DFT results

We ran harmonic transition-state theory on r2SCAN+rVV10//rev-vdW-DF2 on the reaction Ru(EtCp)(dmpd)* → Ru(dmpd)* + (EtCp)* on Ru(10-15) precovered with 11.8 H per nm² (1.69 nm² cell, dmpd: 2,4-dimethylpentadienyl) (remark: the same calculation in rev-vdW-DF2 missed its lab check on clean surfaces' barriers; the barrier may be far too high, as the path may not begin at the reactant's lowest pose; DFT didn't follow the whole path; may be too fast, as any rise to the separated fragments isn't counted) and found that its log10(kf/s⁻¹) at 200 °C is -4.9, its log10(kf/s⁻¹) at 300 °C is -1.7, its log10(kf/s⁻¹) at 400 °C is 0.5 and its log10 of the reactive sticking coefficient at 300 °C, neglecting site blocking by the layer is 0.0.
When the reaction Ir(MeCp)(cod)* → Ir(MeCp)* + cod* on Ir(111) precovered with 0.6 (MeCp) per nm² (1.61 nm² cell, cod: 1,5-cyclooctadiene) is calculated with harmonic transition-state theory on RPBE//rev-vdW-DF2 (remark: DFT didn't follow the whole path; may be too fast, as any rise to the separated fragments isn't counted; the reactant is unbound in this method, so this means little), the log10(kf/s⁻¹) at 200 °C is -12.6, the log10(kf/s⁻¹) at 300 °C is -8.1 and the log10(kf/s⁻¹) at 400 °C is -4.9.
When MoCl₅(ads) → MoCl₄(ads) + Cl(ads) on Mo(321) at a B precoverage of 16.2 nm⁻² (1.11 nm² cell) is calculated with harmonic transition-state theory on RPBE//rev-vdW-DF2 (remark: it may split as it lands; the search may have missed a lower arrangement of the layer; may be too fast, as any rise to the separated fragments isn't counted), the log10(kf/s⁻¹) at 200 °C is 11.3, the log10(kf/s⁻¹) at 300 °C is 11.6 and the log10(kf/s⁻¹) at 400 °C is 11.7.
We ran harmonic transition-state theory on optB88-vdW//rev-vdW-DF2 on the reaction HCHO* → CH2* + O* on Rh(111) precovered with 1.9 acac per nm² (1.57 nm² cell, acac: acetylacetonate) (remark: the same calculation in rev-vdW-DF2 missed its lab check on clean surfaces' barriers) and found that its log10(kf/s⁻¹) at 200 °C is 2.2, its log10(kf/s⁻¹) at 300 °C is 4.1, its log10(kf/s⁻¹) at 400 °C is 5.5 and its log10 of the backward rate constant in site⁻¹ s⁻¹ at 300 °C and unit coverages is 2.7.